hexagonal CaGaC3(0001) in P63/mmc, hexagonal by r2SCAN → E_surf 0.55 J/m2
monoclinic thionyl fluoride (SOF2) in P21/c, monoclinic, (10-3)-oriented surface by r²SCAN+rVV10 → E_surf 0.11 J/m2
tetragonal Nb2B(100) in P42/mnm, tetragonal by r2SCAN → E_surf 2.67 J/m2
hexagonal HfTaB4(11-24) in P6/mmm, hexagonal by r2SCAN → E_surf 2.40 J/m2
tetragonal AgCu2TaSe4(001) in P-42m, tetragonal by r2SCAN → E_surf 0.37 J/m2
orthorhombic Zn3Sn4O7(100) in Cmc21, orthorhombic by r2SCAN → E_surf 0.07 J/m2
rhombohedral Cr4Ga(01-15) in R-3m, rhombohedral by r2SCAN → E_surf 2.15 J/m2
cubic Mg6GeO8(211) in Fm-3m, cubic by r2SCAN → E_surf 2.23 J/m2
orthorhombic Cs2(NO3)Br(110) in Pnma, orthorhombic by r²SCAN+rVV10 → E_surf 0.25 J/m2
monoclinic CsFeAl2F9(001) in C2/c, monoclinic by r2SCAN → E_surf 0.57 J/m2
rhombohedral Na2SnGeI3Br3(2-1-13) in R3, rhombohedral by r²SCAN+rVV10 (remark: perhaps lowered by a distortion) → E_surf 0.19 J/m2
tetragonal Li2MgCd4SiTe8(001) in I-4m2, tetragonal by r²SCAN+rVV10 → E_surf 0.40 J/m2
Sc4InGe3O4 in P-4m2, (104) surface by r2SCAN (remark: perhaps lowered by a distortion) → E_surf 0.91 J/m2
monoclinic Cs4Te3S3(110) in P21, monoclinic by r²SCAN+rVV10 (remark: perhaps lowered by a distortion) → E_surf 0.29 J/m2
triclinic ZnGa4Sb4Te(10-2) in P1, triclinic by r²SCAN+rVV10 → E_surf 0.62 J/m2
orthorhombic Ba2Si3Te2O12(101) in Fdd2, orthorhombic by r2SCAN (remark: perhaps lowered by a distortion) → E_surf 0.84 J/m2